[r2SCAN+D3(BJ)] ordered ZrSnS2.5Se1.5 [#156], P_S center (site 4 of 5), on 1 of 20 sublattice sites: substitution energy = 2.94 eV
[LDA] TiSi2C3 [#44], Al_Si center, on 1 of 10 sublattice sites (remark: doubtful: it includes the strain energy of another functional's geometry): substitution energy = 1.53 eV
[r2SCAN] hafnium tantalum niobium carbide (HfTa4Nb2C7) [#12], V_C^{0} center (next to 2 Hf, 1 Nb and 3 Ta), 28-atom cell, chemical potentials of the pure elements: formation energy = 1.04 eV
[optB86b-vdW] magnesium lead tin telluride (MgPb3Sn2Te6) [#2], V_Te^{0} center (next to 2 Mg, 3 Pb and 1 Sn), 36-atom cell, chemical potentials of the pure elements (remark: doubtful: it includes the strain energy of another functional's geometry): formation energy = 2.24 eV
[PET-MAD-S 1.6+D3(BJ) (machine-learned potential)] Al5GaAsP5 [#146]: bulk modulus = 81 GPa
[PBEsol] tungsten vanadium oxide (WVO4) [#113] (remark: without LO-TO splitting): highest zone-center phonon frequency = 767 cm-1
[HISS] ZnAl2Se3Te [#1], Zn_Se^{0} center (site 3 of 3), supercell of 35 atoms: calculated widest gap near the Fermi level = 1.914 eV, calculated gap between filled and empty levels = 1.914 eV
[r2SCAN] ordered Mg0.5Cd0.25Zn0.25Te [#38], V_Te^{0} center (next to 1 Cd, 2 Mg and 1 Zn), 48-atom cell, chemical potentials of the pure elements: formation energy = 3.12 eV
[HSE06] Sn6AsTe3S2 [#12], (010)-oriented surface, 12.7 Å thick film: density of states within about 0.2 eV of the Fermi level = 0.237 states/eV per atom
[HSEsol] CdZnO2 [Cmc21], (010) surface, 12.6 Å film (remark: doubtful: this k-mesh is coarse for a metal): electron affinity = 4.91 eV
[r2SCAN+rVV10] lanthanum nickel iridium germanide (La2Ni3IrGe4) [#99], V_Ni^{0} center (4-fold site), supercell of 30 atoms: density of states within about 0.4 eV of the Fermi level = 0.594 states/eV per atom
[r2SCAN] ordered Sr4Te0.5Se2.5 [#12]: density = 4.038 g/cm³, mean distance to the nearest neighbour = 3.141 Å, lattice constant a = 29.37 Å, lattice constant b = 4.456 Å, lattice constant c = 7.717 Å, β of the conventional cell = 95.04 °